First-principles data

1. Ta$_3$C$_2$N in Ama2, #40: vdW-DF-C09 (remark: doubtful: it includes the strain energy of another functional's geometry) formation energy -0.7 eV per atom
2. NbZr$_2$HfN$_4$ in P4/mmm, #123: HSE (remark: doubtful: it includes the strain energy of another functional's geometry) formation energy -1.6 eV per atom
3. Zr$_6$ON$_3$ in R3, #146: HSE (remark: doubtful: it includes the strain energy of another functional's geometry) formation energy -1.7 eV per atom
4. MgTm in Pm-3m: GGA-PBEsol formation energy -0.1 eV per atom
5. AlInS$_2$ in Ima2, #46: mBEEF (remark: doubtful: it includes the strain energy of another functional's geometry) formation energy -0.9 eV per atom
6. Ni2SnTe2 in P63/mmc, sheet, 1 layer: MACE-MPA-0 (machine-learned potential) (remark: doubtful: it includes the strain energy of another functional's geometry) formation energy -0.2 eV per atom
7. SrAuAs in I41md: GGA-PBEsol formation energy -0.9 eV per atom
8. BiSc$_4$Se$_3$ in I4/mmm, #139: MS0 (remark: doubtful: it includes the strain energy of another functional's geometry) formation energy -1.4 eV per atom
9. AlGa$_3$Sb$_3$As in Amm2, #38: MACE-MPA-0 (machine-learned potential) formation energy -0.2 eV per atom
10. Ir$_2$VNb$_4$Zr in P$\bar{4}$m2, #115: LDA (remark: doubtful: it includes the strain energy of another functional's geometry) formation energy -0.4 eV per atom
11. Pb$_6$Te$_3$SeBr$_4$ in P1, #1: PET-MAD-S 1.6 (machine-learned potential) formation energy -0.8 eV per atom
12. AlAg$_2$La$_8$ in C2/m, #12: SevenNet-0 (machine-learned potential) formation energy -0.2 eV per atom
13. GaIn$_6$As$_2$Sb$_5$ in R3m, #160: r²SCAN+D4 formation energy -0.2 eV per atom
14. Sc2AsTe in P63/mmc: r²SCAN formation energy -1.6 eV per atom
15. Cu$_2$BaSi in Pmmn, #59: vdW-DF3-opt2 formation energy -0.3 eV per atom
16. Sn$_6$In$_5$ in C2/m, #12: HSE (remark: doubtful: it includes the strain energy of another functional's geometry) formation energy 0.1 eV per atom